DFT results

compound, space group, system, functional, result, expt.
half-Heusler MgLiN, -, -, HSE06, length of lattice vector a 4.949 Å; ρ 2.479 g/cm3; nearest-neighbor distance averaged over all atoms 2.143 Å; shortest interatomic distance d_min 2.143 Å, a = 4.97 Å (filled zincblende); MgLiN (antifluorite type): density = 2.41 g/cm³
AlIn2Sc3, P4/mmm, -, r2SCAN, length of lattice vector a 3.160 Å; c-axis length 12.78 Å, -
Zn2PdZr3, P4/mmm, -, r2SCAN, length of lattice vector a 3.332 Å; c-axis length 9.940 Å; ρ 7.685 g/cm3; nearest-neighbor distance averaged over all atoms 2.878 Å; shortest interatomic distance d_min 2.873 Å, -
Sr3GeO5, I4/mcm, "B on the Ge site, sublattice concentration 1/4", r2SCAN, length of lattice vector a 6.858 Å; c-axis length 10.96 Å; average bond length at the dopant site (4 nearest neighbors) 1.514 Å; lattice volume change on a per-atom basis -3.072 %, -